compound	system	method	remark	result
amorphous SiO2 with 4.1 OH per nm²	reaction O-H* + MoO2Br2 → O-MoO2Br* + HBr at a full inhibitor layer of bis(dimethylamino)dimethylsilane (bound by SiMe2(NMe2)2 + H* → SiC4H12N* + C2H7N; 2.1 per nm²), 1.45 nm² cell	optB88-vdW//r²SCAN+rVV10	not checked against measurements; an unconfirmed saddle; one patch of a glass that a learned potential made; the slab has a lower form	apparent activation energy relative to the separated reactants -0.03 eV; ETS − EIS, with the adsorbed state as initial state (IS) 0.80 eV; change in transition-state energy on inhibition, inhibited minus uninhibited, most favourable site on each surface -0.04 eV
bare Ru(0001)	reaction [C4H7O]* + Hf(MeCp)2Me(OMe) → Me* + [C4H7O]Hf(MeCp)2(OMe)* (Hf(MeCp)2Me(OMe) = methoxo(methyl)bis(methylcyclopentadienyl)hafnium) at a full inhibitor layer of butanal (bound by butanal → C4H7O* + ½ H2; 3.8 per nm²), 1.57 nm² cell	r²SCAN+rVV10	not checked against measurements; an unconfirmed saddle	apparent activation energy relative to the separated reactants 0.72 eV; ETS − EIS, with the adsorbed state as initial state (IS) 1.56 eV
OH-terminated amorphous Al2O3 (7.2 OH nm⁻²)	reaction Zr(NMe2)4 → Zr(NMe2)3* + NMe2* (Zr(NMe2)4 = tetrakis(dimethylamido)zirconium), surface cell area 1.11 nm²	rev-vdW-DF2//r²SCAN+rVV10	r2SCAN+rVV10 missed its lab check on barriers; crowded by its periodic images; one patch of a glass that a learned potential made; other bonds change too; the saddle may be that of another motion; the slab has a lower form	apparent activation energy relative to the separated reactants -0.84 eV
amorphous Si3N4, surface groups: 4.3 NH2/nm² + 4.3 NH/nm²	reaction [C4H8O]* + Mo(PhEt)2 → [C4H8O]Mo(PhEt)* + PhEt (Mo(PhEt)2 = bis(ethylbenzene)molybdenum) at a full inhibitor layer of butanal (bound by butanal → C4H8O*; 0.9 per nm²), surface cell area 1.16 nm²	ωB97M-V//r²SCAN+rVV10	not checked against measurements; from a constrained structure, not a true saddle; its edge-sharing tetrahedra may be unusually reactive; one patch of a glass that a learned potential made; the slab has a lower form	apparent activation energy relative to the separated reactants 1.12 eV
W(110) (clean surface)	reaction Mo(CO)6 → Mo(CO)5* + CO* at a full inhibitor layer of 1,2,4-triazole (bound by triazole → C2H3N3*; 2.7 per nm²), surface cell area 1.48 nm²	r²SCAN+rVV10	not checked against measurements; an unconfirmed saddle	apparent activation energy relative to the separated reactants -0.99 eV; change in transition-state energy on inhibition, inhibited minus uninhibited, most favourable site on each surface 4.62 eV